Relaxed structures from a DFT study of Cd on Al's site in Ga3AlP4 (P-43m)

They can include metastable forms and reference structures, such as a clean host or a free molecule. Learned potentials proposed many of the starting structures, and made any amorphous part.

A periodic cell (Al5CdGa18P24, charge -1), relaxed in r2SCAN:
48
Lattice="-5.4595 -5.4595 5.4595 -5.4595 5.4595 5.4595 -5.4595 0 -10.9189" pbc="T T T"
P -6.807 1.348 -6.841
Al -5.448 0.006 -5.478
Ga -8.175 2.707 -5.485
Ga -8.179 -2.711 -5.439
P -6.801 -1.338 -4.094
P -9.558 1.367 -4.096
P -9.477 -4.013 -4.015
Ga -10.9 -2.709 -2.721
Ga -5.458 -2.718 -2.723
Ga -13.641 -0.025 -2.734
Ga -8.192 0.008 -2.735
Ga -2.741 0.024 -2.75
Ga -10.945 2.705 -2.71
P -4.086 -1.363 -1.368
P -6.822 1.375 -1.375
P -9.551 4.09 -1.37
P -6.814 -4.08 -1.341
P -9.56 -1.331 -1.345
P -12.295 1.346 -1.338
Ga -8.19 -2.705 -0.001
Al -10.93 0.007 0.025
Al -5.453 0.008 -0.025
Ga -8.192 2.73 -0.002
P -9.566 -4.08 1.34
P -6.821 -1.33 1.343
P -4.083 1.345 1.336
P -12.295 -1.365 1.367
P -9.559 1.374 1.372
P -6.83 4.087 1.365
Ga -10.922 -2.719 2.721
Ga -5.481 -2.709 2.718
Ga -13.638 0.026 2.745
Ga -8.19 0.008 2.733
Ga -2.739 -0.026 2.733
Ga -5.435 2.705 2.706
P -6.904 -4.014 4.011
P -4.022 4.008 4.017
P -4.109 -1.364 4.108
P -9.58 -1.338 4.094
P -6.822 1.367 4.093
Ga -8.2 -2.711 5.435
Al -10.932 0.007 5.478
Al -5.461 -0.001 5.459
Ga -8.205 2.707 5.481
Cd -5.46 5.458 5.458
P -6.812 -1.364 6.81
P -9.572 1.349 6.84
P -6.899 4.008 6.899

A periodic cell (Al5CdGa18P24, charge +1, atomic moments summing to 1.1 μB), relaxed in r2SCAN:
48
Lattice="-5.4595 -5.4595 5.4595 -5.4595 5.4595 5.4595 -5.4595 0 -10.9189" pbc="T T T"
P -6.813 1.354 -6.822
Ga -8.159 -2.707 -5.487
Al -5.45 -0.009 -5.468
Ga -8.169 2.722 -5.464
P -6.814 -1.355 -4.091
P -9.55 1.379 -4.1
P -9.447 -3.984 -3.985
Ga -2.754 -0.027 -2.757
Ga -10.943 -2.706 -2.709
Ga -8.189 0.006 -2.738
Ga -10.908 2.724 -2.722
Ga -5.464 2.728 -2.73
P -14.901 -1.417 -1.465
P -6.821 -4.081 -1.356
P -4.105 -1.37 -1.37
P -9.548 -1.347 -1.354
P -12.282 1.355 -1.364
P -6.822 1.364 -1.367
P -9.548 4.087 -1.36
Ga -8.193 -2.728 -0.001
Al -10.921 0.004 0.014
Al -5.461 -0.001 -0.012
Ga -8.188 2.717 -0.001
P -9.564 -4.085 1.354
P -12.278 -1.367 1.368
P -6.834 -1.354 1.359
P -9.555 1.366 1.365
P -4.101 1.354 1.357
P -6.828 4.091 1.36
P -1.487 -1.421 1.474
Ga -5.437 -2.715 2.712
Ga -8.191 0.007 2.736
Ga -10.917 2.724 2.727
Ga -5.461 2.725 2.713
Ga -13.626 -0.028 2.753
Ga -2.77 0.014 2.766
P -6.947 -3.986 3.997
P -4.119 -1.362 4.118
P -9.573 -1.345 4.089
P -6.823 1.379 4.093
Cd -5.454 5.417 5.449
Ga -8.228 -2.698 5.478
Al -10.933 -0.001 5.465
Al -5.46 0.021 5.459
Ga -8.204 2.721 5.451
P -6.801 -1.361 6.796
P -9.563 1.355 6.825
Ga -8.149 0.001 8.149

A periodic cell (Al5CdGa18P24, charge +3), relaxed in r2SCAN with forces of up to 0.16 eV/Å left:
48
Lattice="-5.4595 -5.4595 5.4595 -5.4595 5.4595 5.4595 -5.4595 0 -10.9189" pbc="T T T"
P -6.865 1.34 -6.81
Ga -8.125 -2.76 -5.559
Al -5.457 -0.024 -5.48
Al -10.897 0.015 -5.418
Ga -8.093 2.766 -5.365
P -6.833 -1.403 -4.128
P -9.502 1.373 -4.096
P -4.107 1.359 -4.136
P -12.467 3.881 -3.85
Ga -8.137 0.001 -2.762
Ga -2.796 -0.025 -2.765
Ga -13.612 0.105 -2.683
Ga -10.781 2.746 -2.716
Ga -5.383 2.666 -2.684
Ga -11.148 -2.538 -2.536
P -6.841 -4.09 -1.41
P -9.489 -1.384 -1.405
P -4.103 -1.365 -1.35
P -12.151 1.368 -1.379
P -6.805 1.365 -1.378
P -9.493 4.125 -1.377
P -14.776 -0.929 -0.898
Ga -8.177 -2.753 -0.013
Al -10.838 -0.02 0.005
Al -5.471 0.02 -0.013
Cd -0.677 -0.042 -0.04
Ga -8.178 2.715 -0.025
P -14.722 0.808 0.822
P -6.843 -1.329 1.312
P -12.105 -1.423 1.402
P -9.521 1.388 1.367
P -4.091 1.386 1.397
P -6.849 4.13 1.353
Ga -5.691 2.585 2.603
Ga -5.484 -2.656 2.657
Ga -13.529 -0.09 2.677
Ga -8.192 -0.017 2.716
Ga -10.917 2.721 2.715
Ga -2.812 -0.004 2.798
P -7.032 -3.87 3.909
P -4.155 -1.407 4.134
P -9.583 -1.322 4.092
P -6.857 1.344 4.159
Al -10.956 0.019 5.435
Ga -8.254 -2.652 5.486
Ga -8.267 2.681 5.495
P -6.873 -1.319 6.827
P -9.625 1.328 6.865

A periodic cell (Al5CdGa18P24, charge +3, atomic moments summing to 1.1 μB), relaxed in r2SCAN:
48
Lattice="-5.4595 -5.4595 5.4595 -5.4595 5.4595 5.4595 -5.4595 0 -10.9189" pbc="T T T"
P -6.866 1.336 -6.825
Ga -8.093 -2.707 -5.6
Al -5.465 -0.02 -5.473
Al -10.909 0.02 -5.426
Ga -8.036 2.721 -5.309
P -6.843 -1.392 -4.124
P -4.121 1.337 -4.129
P -9.516 1.382 -4.117
Ga -8.16 0.012 -2.769
Ga -2.833 -0.023 -2.756
Ga -10.79 2.789 -2.78
Ga -13.578 0.178 -2.735
Ga -5.365 2.658 -2.655
Ga -11.201 -2.456 -2.464
P -6.848 -4.075 -1.393
P -9.496 -1.371 -1.387
P -4.146 -1.377 -1.374
P -12.108 1.426 -1.418
P -6.826 1.355 -1.364
P -9.519 4.132 -1.382
P -14.539 -0.823 -0.804
Cd -0.501 -0.122 -0.156
Ga -8.198 -2.765 0.006
Al -10.837 0.002 0.013
Al -5.5 -0.02 -0.015
Ga -8.207 2.715 -0.032
P -14.491 0.738 0.75
P -12.064 -1.439 1.435
P -6.87 -1.353 1.351
P -9.531 1.383 1.374
P -4.12 1.363 1.375
P -6.871 4.131 1.36
P -1.581 -1.527 1.555
Ga -5.784 2.475 2.501
Ga -5.518 -2.697 2.717
Ga -8.23 -0.028 2.736
Ga -10.934 2.716 2.702
Ga -13.489 -0.14 2.751
Ga -2.849 -0.002 2.788
P -7.077 -3.92 3.965
P -4.17 -1.399 4.135
P -9.599 -1.326 4.132
P -6.881 1.344 4.162
Al -10.969 0.019 5.449
Ga -8.289 -2.655 5.489
Ga -8.307 2.706 5.459
P -6.882 -1.316 6.829
P -9.634 1.361 6.866

A periodic cell (Al5CdGa18P24, atomic moments summing to 0.6 μB), relaxed in r2SCAN:
48
Lattice="-5.4595 -5.4595 5.4595 -5.4595 5.4595 5.4595 -5.4595 0 -10.9189" pbc="T T T"
P -9.468 4.009 -6.898
P -9.565 -1.346 -6.812
P -6.799 1.344 -6.836
Ga -8.159 -2.69 -5.472
Al -5.433 0.003 -5.469
Ga -8.168 2.693 -5.481
P -6.8 -1.336 -4.093
P -9.552 1.368 -4.094
P -9.467 -3.964 -4.018
Ga -10.936 -2.695 -2.716
Ga -5.456 -2.725 -2.731
Ga -8.188 0.007 -2.734
Ga -2.728 -0.009 -2.727
Ga -10.94 2.699 -2.715
P -6.834 -4.077 -1.364
P -4.093 -1.374 -1.362
P -9.556 -1.337 -1.35
P -6.818 1.37 -1.367
P -9.554 4.081 -1.369
P -12.296 1.345 -1.347
Ga -8.19 -2.71 -0.001
Al -10.933 0.003 0.018
Al -5.448 0.007 -0.019
Ga -8.19 2.722 -0.001
P -6.824 -1.334 1.346
P -4.083 1.349 1.347
P -9.548 -4.08 1.36
P -12.287 -1.377 1.361
P -9.561 1.369 1.364
P -6.828 4.084 1.369
Ga -10.922 -2.726 2.728
Ga -5.448 -2.693 2.712
Ga -13.651 -0.017 2.726
Ga -8.192 0.007 2.73
Ga -2.735 -0.02 2.734
Ga -5.443 2.701 2.715
P -6.905 -3.964 4.02
P -9.583 -1.333 4.09
P -6.829 1.369 4.093
Ga -8.221 -2.689 5.461
Al -10.949 0.003 5.467
Al -5.461 0.009 5.459
Ga -8.21 2.696 5.48
Cd -5.464 5.426 5.454
P -6.819 -1.346 6.808
P -9.583 1.345 6.833
P -6.907 4.008 6.9
Ga -8.186 -0.018 8.182

A periodic cell (Al5CdGa18P24, charge +2, atomic moments summing to 0.5 μB), relaxed in r2SCAN with forces of up to 0.16 eV/Å left:
48
Lattice="-5.4595 -5.4595 5.4595 -5.4595 5.4595 5.4595 -5.4595 0 -10.9189" pbc="T T T"
P -7.006 -1.523 -9.345
P -6.864 1.331 -6.823
Ga -8.124 -2.744 -5.621
Al -5.47 -0.027 -5.475
Al -10.906 0.021 -5.415
Ga -8.069 2.742 -5.351
P -6.86 -1.417 -4.132
P -4.124 1.335 -4.135
P -9.511 1.385 -4.113
Ga -8.159 0.012 -2.775
Ga -5.465 -2.726 -2.741
Ga -2.803 0.014 -2.747
Ga -13.588 0.139 -2.71
Ga -5.363 2.668 -2.661
Ga -10.815 2.757 -2.742
Ga -11.206 -2.46 -2.465
P -6.863 -4.087 -1.42
P -9.5 -1.368 -1.385
P -4.12 -1.358 -1.358
P -12.104 1.388 -1.403
P -6.819 1.361 -1.371
P -9.514 4.12 -1.375
P -14.684 -0.923 -0.91
Cd -0.592 -0.067 -0.059
Ga -8.193 -2.765 0.001
Al -10.844 0 0.03
Al -5.48 0.011 -0.005
Ga -8.186 2.724 -0.016
P -14.546 0.664 0.662
P -6.851 -1.339 1.327
P -12.086 -1.443 1.421
P -9.528 1.389 1.381
P -4.104 1.387 1.405
P -6.858 4.132 1.372
Ga -5.688 2.583 2.607
Ga -5.498 -2.681 2.684
Ga -13.54 -0.137 2.699
Ga -8.195 -0.007 2.731
Ga -2.832 -0.031 2.796
P -7.015 -3.897 3.948
P -4.176 -1.39 4.141
P -9.583 -1.311 4.119
P -6.865 1.361 4.172
Al -10.973 0.019 5.443
Ga -8.272 -2.672 5.465
Ga -8.293 2.707 5.501
P -6.879 -1.324 6.823
P -9.627 1.338 6.853

A periodic cell (Al11CdGa36P48, charge -1), relaxed in r2SCAN:
96
Lattice="5.4595 10.9189 5.4595 5.4595 5.4595 -10.9189 -5.4595 10.9189 -5.4595" pbc="T T T"
P 1.363 15.009 -12.295
Ga 2.724 13.645 -10.926
Al -0.003 16.366 -10.929
Ga 2.73 19.105 -10.919
P 4.092 9.543 -9.556
P 1.362 12.274 -9.565
P -1.367 15.009 -9.556
P 4.098 15.005 -9.56
P 1.358 17.735 -9.56
P 4.094 20.473 -9.555
Ga 5.481 8.194 -8.177
Ga 2.731 10.911 -8.195
Ga -0.003 13.632 -8.194
Ga 5.464 13.644 -8.184
Ga 2.734 16.372 -8.196
Ga 5.461 19.102 -8.192
Ga 2.728 21.833 -8.184
Ga 5.432 24.549 -8.177
P 4.095 6.818 -6.828
P 1.365 9.549 -6.827
P 6.825 9.574 -6.806
P -1.368 12.277 -6.826
P 4.095 12.274 -6.822
P 1.366 15.003 -6.84
P 6.833 15.006 -6.825
P 4.103 17.729 -6.827
P 1.363 20.465 -6.824
P 6.812 20.485 -6.836
P 4.089 23.181 -6.8
Ga 2.726 8.173 -5.464
Al -0.009 10.907 -5.464
Ga 2.729 13.643 -5.463
Al 0.015 16.368 -5.472
Al 5.472 16.366 -5.459
Ga 2.744 19.103 -5.464
Ga 8.178 19.11 -5.484
Al 5.462 21.824 -5.468
Ga 2.723 24.552 -5.452
Al 5.449 10.908 -5.445
Ga 8.174 13.627 -5.431
Ga -2.717 13.654 -5.439
P 1.356 6.815 -4.099
P -1.374 9.55 -4.098
P 4.081 9.544 -4.095
P 1.36 12.276 -4.103
P 6.795 12.261 -4.083
P -1.345 15.033 -4.096
P 4.097 15.006 -4.098
P 1.379 17.721 -4.127
P 6.833 17.733 -4.098
P 4.125 20.461 -4.114
P -4.025 12.354 -4.026
P 9.475 14.935 -4.018
Ga 2.724 5.451 -2.729
Ga -0.006 8.186 -2.736
Ga 5.457 8.183 -2.731
Ga -2.722 10.938 -2.724
Ga 2.723 10.913 -2.727
Ga 0.001 13.646 -2.731
Ga 5.457 13.643 -2.717
Ga 8.175 16.347 -2.713
Ga -2.722 16.384 -2.724
Ga 2.736 16.374 -2.733
Ga 0.031 19.086 -2.747
Ga 5.467 19.093 -2.738
Ga 2.748 21.806 -2.746
P 1.364 4.083 -1.369
P -1.362 6.818 -1.364
P 4.098 6.815 -1.366
P 1.36 9.546 -1.364
P -1.349 12.282 -1.35
P 4.093 12.271 -1.36
P 1.365 15.013 -1.367
P -1.36 17.749 -1.362
P 4.121 17.721 -1.372
P 1.443 20.394 -1.446
P 6.807 15.002 -1.337
Al -0.001 5.443 -0.002
Ga 2.736 8.185 0.003
Al 0 10.915 -0.001
Al 5.46 10.907 0.01
Ga 2.728 13.643 0
Al 0.002 16.38 0
Al 5.453 16.364 0.001
Ga 2.743 19.09 -0.028
Cd 0.001 21.825 -0.001
P 1.348 12.279 1.346
P 1.36 6.819 1.359
P 4.095 9.546 1.372
P 6.822 12.273 1.372
P 4.084 15.027 1.351
P 1.362 17.75 1.36
Ga 2.723 10.936 2.722
Ga 5.435 13.65 2.717
Ga 2.724 16.379 2.723
P 4.025 12.348 4.024

A periodic cell (Al11CdGa36P48, atomic moments summing to 0.6 μB), relaxed in r2SCAN:
96
Lattice="5.4595 10.9189 5.4595 5.4595 5.4595 -10.9189 -5.4595 10.9189 -5.4595" pbc="T T T"
P 1.363 15.01 -12.289
Al -0.002 10.914 -10.913
Ga 2.727 13.648 -10.925
Al -0.001 16.37 -10.922
Ga 2.731 19.107 -10.922
P 4.097 9.546 -9.557
P 1.367 12.278 -9.558
P -1.369 15.008 -9.553
P 4.092 15.005 -9.554
P 1.363 17.739 -9.56
P 4.092 20.47 -9.556
Ga 5.48 8.206 -8.175
Ga 2.734 10.914 -8.192
Ga -0.005 13.638 -8.192
Ga 5.464 13.647 -8.188
Ga 2.73 16.376 -8.193
Ga -0.001 19.101 -8.191
Ga 5.46 19.107 -8.194
Ga 2.726 21.829 -8.189
Ga 5.448 24.545 -8.171
P 4.1 6.817 -6.828
P 1.367 9.548 -6.83
P 6.824 9.573 -6.805
P -1.368 12.277 -6.82
P 4.096 12.279 -6.827
P 1.368 14.998 -6.839
P 6.829 15.007 -6.826
P 4.1 17.736 -6.829
P 1.362 20.463 -6.824
P 6.807 20.486 -6.831
P 4.083 23.177 -6.803
Al 0.008 5.454 -5.462
Ga 2.728 8.178 -5.465
Al -0.002 10.91 -5.461
Ga 2.729 13.641 -5.46
Al 0.011 16.369 -5.478
Al 5.464 16.369 -5.462
Ga 2.734 19.102 -5.463
Ga 8.178 19.125 -5.479
Ga 2.727 24.557 -5.452
Al 5.441 10.909 -5.449
Ga 8.17 13.624 -5.447
Ga -2.714 13.665 -5.439
P 1.362 6.819 -4.093
P -1.369 9.55 -4.098
P 4.08 9.539 -4.091
P 1.359 12.28 -4.098
P 6.798 12.258 -4.086
P -1.345 15.032 -4.095
P 4.096 15.004 -4.098
P 1.374 17.718 -4.121
P 6.831 17.735 -4.105
P 4.105 20.457 -4.099
P -4.019 12.353 -4.019
P 9.476 14.912 -4.019
Ga 2.727 5.455 -2.727
Ga -0.006 8.188 -2.732
Ga -2.717 10.936 -2.718
Ga 2.726 10.917 -2.73
Ga -0.002 13.648 -2.728
Ga 5.456 13.643 -2.725
Ga -2.726 16.379 -2.726
Ga 2.73 16.37 -2.733
Ga 8.186 16.371 -2.725
Ga 0.014 19.084 -2.748
Ga 5.467 19.098 -2.734
Ga 2.735 21.83 -2.733
P 1.363 4.086 -1.363
P -1.365 6.816 -1.365
P 4.093 6.819 -1.365
P 1.366 9.546 -1.368
P 4.091 12.277 -1.36
P 1.364 15.011 -1.367
P 6.821 14.996 -1.355
P -1.365 17.739 -1.365
P 4.118 17.716 -1.377
P 1.44 20.372 -1.441
P -1.347 12.279 -1.348
Cd 0.003 0.003 0.001
Al 0.001 5.453 0
Ga 2.732 8.187 0.005
Al 0.001 10.908 0
Al 5.457 10.91 0.003
Ga 2.726 13.648 0.001
Al 0 16.377 -0.001
Ga 2.751 19.085 -0.014
P 1.348 12.28 1.347
P 4.09 15.027 1.348
P 1.364 6.818 1.363
P 4.094 9.548 1.37
P 6.815 12.274 1.371
P 1.364 17.739 1.361
Ga 2.719 10.936 2.718
Ga 5.442 13.664 2.718
Ga 2.726 16.381 2.726
P 4.021 12.349 4.021

A periodic cell (Al11CdGa36P48, charge +1, atomic moments summing to 1.2 μB), relaxed in r2SCAN:
96
Lattice="5.4595 10.9189 5.4595 5.4595 5.4595 -10.9189 -5.4595 10.9189 -5.4595" pbc="T T T"
Ga -0.002 13.635 -13.629
P 1.367 15.012 -12.279
Al 0.003 10.928 -10.916
Ga 2.732 13.647 -10.92
Al 0.002 16.377 -10.918
Ga 2.727 19.11 -10.919
P 4.097 9.549 -9.559
P 1.369 12.284 -9.553
P -1.367 15.015 -9.552
P 4.094 15.01 -9.554
P 1.363 17.745 -9.554
P 4.093 20.477 -9.557
Ga 2.709 5.463 -8.172
Ga 0.006 8.192 -8.192
Ga 5.454 8.199 -8.178
Ga -2.711 10.922 -8.212
Ga 2.732 10.918 -8.191
Ga 0 13.65 -8.193
Ga 5.46 13.652 -8.188
Ga 2.732 16.381 -8.193
Ga 5.457 19.114 -8.193
Ga 2.73 21.84 -8.194
P 9.479 17.815 -6.897
P 4.095 6.82 -6.82
P 1.366 9.555 -6.828
P 6.83 9.568 -6.815
P -1.361 12.279 -6.826
P 4.094 12.284 -6.827
P 1.369 15.009 -6.835
P 6.828 15.022 -6.827
P 4.096 17.743 -6.829
P 1.363 20.474 -6.828
P 6.807 20.493 -6.832
P 4.083 23.188 -6.806
Ga 2.73 2.732 -5.455
Al 0.006 5.467 -5.457
Ga -2.705 8.175 -5.468
Ga 2.728 8.192 -5.461
Al 0.003 10.918 -5.458
Al 5.443 10.917 -5.458
Ga 8.172 13.644 -5.462
Ga -2.718 13.658 -5.465
Ga 2.729 13.651 -5.46
Al 0.003 16.376 -5.479
Al 5.457 16.381 -5.46
Ga 2.731 19.112 -5.469
Ga 8.167 19.131 -5.477
P 1.368 6.826 -4.092
P -1.36 9.551 -4.095
P 4.087 9.55 -4.091
P 1.366 12.284 -4.098
P 6.806 12.273 -4.091
P -1.354 15.026 -4.091
P 4.092 15.014 -4.098
P 1.369 17.732 -4.116
P 6.827 17.742 -4.102
P 4.109 20.461 -4.11
P -3.997 12.349 -3.996
P 9.476 14.932 -4
Ga -2.733 5.468 -2.735
Ga 2.728 5.46 -2.728
Ga 0.001 8.188 -2.729
Ga 5.459 8.191 -2.731
Ga -2.699 10.921 -2.701
Ga 2.728 10.922 -2.728
Ga 0.002 13.65 -2.733
Ga 5.451 13.652 -2.73
Ga 2.727 16.381 -2.732
Ga 0.001 19.104 -2.749
P 1.361 4.089 -1.363
P -1.362 6.82 -1.364
P 4.093 6.825 -1.366
P 1.367 9.55 -1.366
P 4.092 12.284 -1.364
P 1.364 15.016 -1.368
P 6.811 15 -1.35
P -1.362 17.748 -1.364
P 4.117 17.726 -1.379
P 1.458 20.392 -1.442
P -1.342 12.292 -1.343
Al 0.001 5.459 0
Ga 2.732 8.192 0
Al 0.003 10.912 0.001
Al 5.46 10.921 -0.004
Ga 2.729 13.655 -0.003
Al 0 16.382 -0.003
P 1.345 12.293 1.344
P 4.089 15.033 1.349
P 1.364 6.829 1.364
P 4.093 9.562 1.367
P 6.819 12.283 1.367
P 1.364 17.747 1.36
Ga 2.727 5.467 2.725
Ga 2.709 10.947 2.707
Ga 5.444 13.669 2.709
Cd 5.455 10.929 5.452

A periodic cell (Al5CdGa18P24, charge +1, net moment 2 μB), relaxed in HSE06:
48
Lattice="-5.4595 -5.4595 5.4595 -5.4595 5.4595 5.4595 -5.4595 0 -10.9189" pbc="T T T"
P -9.578 -1.362 -6.798
P -6.807 1.343 -6.82
Ga -8.157 -2.708 -5.492
Al -5.444 -0.011 -5.463
Ga -8.167 2.721 -5.471
P -6.819 -1.351 -4.092
P -9.555 1.384 -4.107
P -9.442 -3.98 -3.975
Ga -13.606 -0.004 -2.771
Ga -2.762 -0.036 -2.758
Ga -10.95 -2.703 -2.703
Ga -8.197 0.012 -2.742
Ga -10.905 2.727 -2.719
Ga -5.464 2.731 -2.725
P -14.906 -1.412 -1.461
P -6.824 -4.078 -1.357
P -4.11 -1.376 -1.369
P -9.55 -1.344 -1.354
P -12.28 1.351 -1.365
P -6.824 1.359 -1.368
P -9.546 4.087 -1.357
Ga -8.194 -2.722 -0.001
Al -10.919 0.006 0.017
Al -5.463 -0.005 -0.016
Ga -8.184 2.716 0
P -9.564 -4.082 1.356
P -12.275 -1.372 1.36
P -6.833 -1.354 1.362
P -4.105 1.35 1.351
P -9.551 1.363 1.367
P -6.827 4.09 1.362
P -1.483 -1.414 1.472
Ga -5.428 -2.713 2.709
Ga -8.184 0.013 2.742
Ga -10.92 2.725 2.72
Ga -5.457 2.726 2.712
Ga -13.618 -0.038 2.754
Ga -2.774 0.016 2.766
P -6.952 -3.982 3.99
P -9.573 -1.339 4.091
P -6.818 1.386 4.1
Cd -5.45 5.405 5.445
Ga -8.233 -2.695 5.48
Al -10.94 0 5.462
Al -5.46 0.023 5.458
Ga -8.209 2.722 5.455
P -6.797 -1.363 6.79
P -9.565 1.345 6.825

A periodic cell (Al5CdGa18P24, net moment 1 μB), relaxed in HSE06 with forces of up to 0.17 eV/Å left:
48
Lattice="-5.4595 -5.4595 5.4595 -5.4595 5.4595 5.4595 -5.4595 0 -10.9189" pbc="T T T"
P -6.795 1.332 -6.835
Ga -8.156 -2.687 -5.48
Al -5.425 0.001 -5.467
Ga -8.169 2.69 -5.488
P -6.799 -1.335 -4.094
P -9.558 1.372 -4.099
P -9.469 -3.958 -4.018
P -12.359 4.013 -4.015
Ga -10.942 -2.692 -2.71
Ga -5.453 -2.72 -2.73
Ga -8.193 0.011 -2.74
Ga -2.72 0.001 -2.72
Ga -10.947 2.693 -2.711
P -6.837 -4.078 -1.37
P -14.929 -1.442 -1.432
P -4.08 -1.376 -1.362
P -6.823 1.372 -1.371
P -9.558 4.077 -1.373
P -9.554 -1.334 -1.348
P -12.295 1.332 -1.34
Ga -8.19 -2.711 0
Al -10.93 0.001 0.028
Al -5.449 0.005 -0.032
Ga -8.188 2.728 0.001
P -6.825 -1.325 1.338
P -4.084 1.339 1.337
P -9.549 -4.08 1.362
P -12.293 -1.381 1.357
P -9.556 1.37 1.367
P -6.826 4.083 1.379
Ga -10.923 -2.722 2.728
Ga -5.455 -2.69 2.702
Ga -13.655 -0.023 2.724
Ga -8.188 0.011 2.736
Ga -2.74 -0.023 2.736
Ga -5.433 2.701 2.715
P -6.889 -3.962 4.035
P -4.114 -1.351 4.107
P -9.589 -1.327 4.092
P -6.824 1.377 4.096
Ga -8.226 -2.687 5.459
Al -10.959 0.002 5.468
Al -5.462 0.012 5.457
Ga -8.208 2.696 5.49
Cd -5.469 5.417 5.453
P -6.814 -1.35 6.801
P -9.591 1.337 6.834
Ga -8.183 -0.021 8.177

A periodic cell (Al5CdGa18P24, charge -1), relaxed in HSE06:
48
Lattice="-5.4595 -5.4595 5.4595 -5.4595 5.4595 5.4595 -5.4595 0 -10.9189" pbc="T T T"
P -6.806 1.337 -6.85
Al -5.443 0.004 -5.486
Ga -8.171 2.706 -5.496
Ga -8.178 -2.711 -5.434
P -6.797 -1.33 -4.098
P -9.557 1.377 -4.099
P -9.484 -4.018 -4.02
P -12.352 4.015 -4.024
Ga -10.897 -2.709 -2.717
Ga -5.46 -2.715 -2.723
Ga -13.633 -0.034 -2.736
Ga -8.195 0.011 -2.738
Ga -2.741 0.031 -2.747
Ga -10.953 2.702 -2.709
P -4.078 -1.368 -1.371
P -6.824 1.376 -1.377
P -9.551 4.085 -1.378
P -6.809 -4.082 -1.338
P -9.56 -1.324 -1.339
P -12.296 1.338 -1.329
Ga -8.191 -2.707 -0.002
Al -10.931 0.005 0.035
Al -5.45 0.005 -0.036
Cd -0.001 0 -0.001
Ga -8.19 2.736 -0.001
P -9.571 -4.081 1.337
P -6.821 -1.324 1.336
P -4.085 1.339 1.327
P -12.303 -1.367 1.369
P -9.556 1.377 1.374
P -6.831 4.085 1.378
Ga -10.922 -2.714 2.721
Ga -5.482 -2.707 2.712
Ga -13.64 0.029 2.746
Ga -8.185 0.012 2.735
Ga -2.748 -0.034 2.732
Ga -5.427 2.703 2.708
P -6.892 -4.017 4.017
P -4.028 4.018 4.023
P -4.116 -1.368 4.116
P -9.582 -1.331 4.096
P -6.823 1.377 4.099
Ga -8.202 -2.712 5.43
Al -10.938 0.002 5.484
Al -5.461 0.005 5.459
Ga -8.21 2.706 5.493
P -6.805 -1.37 6.801
P -9.576 1.337 6.846

A periodic cell (Al5CdGa18P24, charge +3, net moment 2 μB), relaxed in HSE06:
48
Lattice="-5.4595 -5.4595 5.4595 -5.4595 5.4595 5.4595 -5.4595 0 -10.9189" pbc="T T T"
P -6.868 1.329 -6.826
Ga -8.097 -2.697 -5.605
Al -5.47 -0.019 -5.47
Al -10.907 0.018 -5.426
Ga -8.037 2.714 -5.307
P -6.845 -1.391 -4.126
P -4.123 1.334 -4.136
P -9.516 1.372 -4.117
Ga -8.158 0.009 -2.765
Ga -2.832 -0.014 -2.754
Ga -13.59 0.171 -2.752
Ga -10.782 2.783 -2.775
Ga -5.358 2.656 -2.657
Ga -11.199 -2.457 -2.462
P -6.847 -4.073 -1.394
P -9.496 -1.365 -1.381
P -4.145 -1.368 -1.368
P -12.125 1.415 -1.42
P -6.826 1.36 -1.368
P -9.522 4.131 -1.37
P -14.526 -0.815 -0.793
Cd -0.491 -0.121 -0.145
Ga -8.199 -2.766 0.008
Al -10.844 0.004 0.014
Al -5.508 -0.016 -0.016
Ga -8.201 2.716 -0.026
P -14.479 0.739 0.753
P -6.868 -1.352 1.346
P -12.064 -1.439 1.431
P -9.538 1.386 1.373
P -4.12 1.361 1.367
P -6.869 4.144 1.358
P -1.579 -1.541 1.562
Ga -5.784 2.478 2.501
Ga -5.525 -2.696 2.716
Ga -8.225 -0.021 2.729
Ga -10.933 2.725 2.706
Ga -13.488 -0.144 2.757
Ga -2.852 -0.002 2.785
P -7.066 -3.932 3.978
P -4.176 -1.397 4.13
P -9.593 -1.32 4.125
P -6.88 1.339 4.169
Al -10.968 0.019 5.438
Ga -8.288 -2.654 5.487
Ga -8.311 2.703 5.457
P -6.878 -1.319 6.822
P -9.646 1.361 6.861

A periodic cell (Al5CdGa18P24, charge +2, net moment 1 μB), relaxed in HSE06:
48
Lattice="-5.4595 -5.4595 5.4595 -5.4595 5.4595 5.4595 -5.4595 0 -10.9189" pbc="T T T"
P -6.88 1.331 -6.827
Ga -8.081 -2.715 -5.628
Al -5.469 -0.011 -5.477
Al -10.916 0.015 -5.422
Ga -8.059 2.727 -5.321
P -6.842 -1.395 -4.133
P -4.116 1.331 -4.135
P -9.525 1.38 -4.12
Ga -8.167 0.009 -2.78
Ga -10.812 2.777 -2.766
Ga -5.46 -2.721 -2.749
Ga -2.812 0.006 -2.738
Ga -13.583 0.189 -2.724
Ga -5.359 2.651 -2.663
Ga -11.21 -2.453 -2.461
P -6.836 -4.077 -1.398
P -9.499 -1.362 -1.382
P -4.125 -1.369 -1.357
P -12.082 1.411 -1.419
P -6.836 1.36 -1.373
P -9.527 4.132 -1.384
P -14.575 -0.807 -0.801
Cd -0.536 -0.103 -0.087
Ga -8.196 -2.765 0.003
Al -10.86 -0.003 0.021
Al -5.501 -0.009 -0.024
Ga -8.219 2.719 -0.029
P -14.459 0.727 0.734
P -6.862 -1.341 1.335
P -12.077 -1.447 1.434
P -9.541 1.375 1.377
P -4.105 1.353 1.363
P -6.882 4.128 1.353
P -1.554 -1.517 1.554
Ga -5.779 2.467 2.489
Ga -5.52 -2.686 2.703
Ga -13.498 -0.137 2.749
Ga -8.221 -0.021 2.736
Ga -2.848 -0.037 2.788
P -7.018 -3.925 3.961
P -4.179 -1.394 4.143
P -9.596 -1.329 4.125
P -6.882 1.349 4.171
Ga -8.266 -2.671 5.461
Al -10.967 0.01 5.451
Ga -8.3 2.708 5.51
P -6.897 -1.312 6.829
P -9.647 1.346 6.857
